DFT results

Crystal	Space group	Case	Functional	Remark	Result
orthorhombic Ta₃Nb₃C₂N₄	#25	superlattice with 2/2 periodicity	DFT-LDA	-	density of states N(E) averaged over approximately E_F ± 0.4 eV 0.365 states/eV per atom
monoclinic GaAlS₃	#9	-	DFT (PBE)	-	density 2.822 g/cm^3; mean nearest-neighbour (NN) spacing 2.254 Å; length of lattice vector a 11.41 Å; unit-cell parameter b 6.528 Å; unit-cell parameter c 7.124 Å; lattice parameter β (conventional cell) 121.2 deg
monoclinic ordered Hf₀.₅Zr₀.₅N	#12	-	WC	-	calculated E_gap 0.00 eV
hexagonal NbWS₄	#187	-	DFT (PBE)	doubtful	density of states N(E) averaged over approximately E_F ± 0.4 eV 0.360 states/eV per atom
SiGeO4	Pmma	2 + 2 superlattice	r2SCAN meta-GGA	-	effective mass of electrons 0.53 m_0
trigonal Cu₆GaSn	#164	superlattice with 2/2 periodicity	WC	-	enthalpy of formation -0.05 eV/atom
GeSiCSn	P3m1	-	PET-MAD-S 1.6 (machine-learned potential)	-	atomic volume 18.5 Å^3/atom
molybdenum ditelluride	-	two-dimensional (2D) nanosheet, bilayer, one layer rotated by 180°, Te at the hollow site	HSE06@PBE	doubtful: the step to a band edge, which was taken from another method's bands, may not hold here	calculated min. direct gap 1.670 eV